calcium titanate-type magnesium aluminate | DFT-HSE06 | theoretical smallest direct gap: 7.035 eV